Computed values

We ran r²SCAN+rVV10 with HSE06 band edges on Cl_O in monoclinic C7H7LiO4 [P2_1/c, no. 14] (4e (0.07, 0.14, 0.79)) (remark: further charges may be stable) and found that its donor level (1+/0) above Ev is 3.36 eV and its donor level (1+/0) below Ec is 0.90 eV.
When a monoclinic Y2TiVO6(0 1 0) slab [P2_1/c, no. 14] (O termination above O and Y) is calculated with r²SCAN+U, the average surface stress (fxx + fyy)/2 (positive in tension) is 0.4 N/m.
We ran HSE06 hybrid DFT on the (110) surface of Ag2Ga2Se3S [C2] (ending in S over Ga, from the bulk band edges) and found that its conduction band minimum below the vacuum level is 4.65 eV.
We ran r²SCAN with HSE06 band edges on O vacancy in Cu2SiO3 [Imm2] (site 4d at 0 0.13 0.25, in the growth that favours it most) (remark: further charges may be stable; By its imaginary polar vibration the perfect crystal would distort at 0 K, and these numbers are for the undistorted form) and found that its formation energy (EF = Eg/2) is 1.82 eV.